Simulation summary

lapieite (NiCuSbS3), N atom occupying a S lattice site, 4a (0.21, 0.13, 0.91) by r²SCAN with HSE06 band edges → (+1/−1) transition level above the valence band 0.16 eV, (+1/−1) transition level below the conduction band 1.27 eV
VBi25O40 (C2), O vacancy, Wyckoff position 4c at (0.14, 0.89, 0.99) by HSE (remark: further charges may be stable) → (+2/0) transition level above the valence band 2.66 eV, (+2/0) transition level below the conduction band 0.30 eV